| formula | symmetry | lab value | theory | modulus of rigidity [GPa] | tensile modulus [GPa] |
|---|---|---|---|---|---|
| Be2MnRh | Fm-3m, no. 225 | - | r2SCAN meta-GGA | 103 | 259 |
| B6GaMn22 | Imm2, no. 44 | - | r2SCAN meta-GGA | 96 | 220 |
| Co3Zn | Pm-3m, no. 221 | - | r2SCAN meta-GGA | 64 | 171 |
| copper metaborate CuB2O4 | - | - | r2SCAN+U | 114 | 286 |
| Na4MgWO6 | P-1 | - | r2SCAN+rVV10 | 63 | 154 |
| O6Sc3W | R3, no. 146 | - | r2SCAN+U | 68 | 180 |
| silicon dioxide | I-43m, no. 217 | SiO2 (amorphous): Young's modulus = 69 GPa (298 K); SiO2 (amorphous, fused quartz): shear modulus = 31.2 GPa (298 K) | r2SCAN meta-GGA | 24 | 51 |
| Fe5O11OsSr | P63mc, no. 186 | - | r2SCAN+U | 62 | 162 |
| BiVO4 | P21/c | - | r2SCAN meta-GGA | 37 | 90 |
| CoMn3ScZr | Amm2, no. 38 | - | r2SCAN meta-GGA | 59 | 146 |
| Mn2Fe3Co7Ga2 | R-3m | - | r2SCAN meta-GGA | 113 | 284 |
| 2H-molybdenum(IV) sulfide | - | Young's modulus = 330 GPa (suspended thin sheets, average) | r2SCAN+rVV10 | 40 | 97 |
| Al2B6Cr4NiTc2 | Cmmm, no. 65 | - | r2SCAN meta-GGA | 158 | 388 |
| dolomite-type barium titanium borate | - | - | r2SCAN+rVV10 | 49 | 129 |
| Ti6Fe24AlSi17 | Immm | - | r2SCAN meta-GGA | 167 | 413 |
| InO4Re | I41md, no. 109 | - | r2SCAN meta-GGA | 74 | 199 |
| SiP2O7 | P21 | - | r2SCAN meta-GGA | 69 | 171 |
| Co2FeNTi3 | Fd-3m, no. 227 | - | r2SCAN meta-GGA | 116 | 290 |
| ClF3Sn2 | P213, no. 198 | - | r2SCAN meta-GGA | 9 | 23 |
| Al3B6FeMn5 | Amm2, no. 38 | - | r2SCAN meta-GGA | 144 | 329 |
| IrMn7 | Fm-3m, no. 225 | - | r2SCAN meta-GGA | 80 | 196 |
| CuF5Mo | P-1, no. 2 | - | r2SCAN+U | 26 | 65 |
| AsCaLi | Pnma, no. 62 | - | r2SCAN+rVV10 | 38 | 90 |
| Co3Mn2 | R-3m, no. 166 | - | r2SCAN meta-GGA | 102 | 252 |